hexagonal Ca2Cu2AsSb in P-6m2, (11-20) slab, 8.6 Å slab by r2SCAN+rVV10 => theoretical band gap 0.80 eV
monoclinic Hf2Zr3S7Se3 in Cm, 2D slab, thickness of 2 layers by HSE06+D3 => cleavage energy 0.24 J/m²
KBO2 in R-3c, neutral O vacancy (6-fold site), 48-atom cell, from the pure elements by DFT (LDA) (remark: doubtful: it includes the strain energy of another functional's geometry) => formation energy 6.76 eV
trigonal Rb2NaRhBr6 in P-3m1, (11-20) slab, 11.0 Å slab by DFT (r2SCAN) => ionization energy 6.04 eV
delta-MoN in P63mc, Li(Mo) center (site 1 of 2), 1 of 16 replaced by DFT (r2SCAN) => density of states within about 0.4 eV of the Fermi level 0.398 states/eV per atom
ZrSnSSe3 in Pmn21 by DFT (LDA) (remark: doubtful: it includes the strain energy of another functional's geometry) => formation energy -0.90 eV per atom
RhCo2Pt, (100)-cut slab, thickness ≈ 7 Å, Ni substituted for the outermost Co by hybrid DFT (HSE06) => magnetic moment 1.10 μB per atom
tetragonal Pb2MoO5 in I4mm by rev-vdW-DF2 => median energy of the optical transitions 5.674 eV
TaPd2 in I4/mmm, (001) surface, 4.2 Å film by r2SCAN+SOC => density of states within about 0.2 eV of the Fermi level 1.195 states/eV per atom
beta-FeSi2, Ta(Fe) center (site 2 of 2), 1 of 16 replaced by PBEsol+DMFT => largest lasting moment of a d shell in the paramagnet 0.240 μB, largest instantaneous moment of a d shell 1.600 μB
RhMnSe4 in P2/m by r2SCAN+rVV10 => magnetic moment 0.47 μB per atom
rhombohedral TaS2 in R-3m, Zn(Ta) center, Zn doping level: 25% by r2SCAN-L => density of states within about 0.4 eV of the Fermi level 0.585 states/eV per atom
Hf3ZrC2N2 in C2/m, (010) surface, 6.5 Å film by r2SCAN+SOC (remark: doubtful: it includes the strain energy of another functional's geometry) => surface energy 3.33 J/m²
Pt2NiAg, (11-20)-cut slab, thickness: approx. 8 Å by DFT (PBEsol) => work function 4.91 eV
orthorhombic Ta4NbV3C8 in Pmm2, Va(Ta)^{0} center (site 1 of 3), 32-site supercell, all Δμ = 0 relative to the elemental phases by hybrid DFT (HSE06) (remark: doubtful: it includes the strain energy of another functional's geometry) => formation energy 4.77 eV
monoclinic CdZn2Se2Te in Cm, S(Se) center (next to 4 Zn), 1 of 12 replaced by PET-MAD-S 1.6 (machine-learned potential) => substitution energy -0.11 eV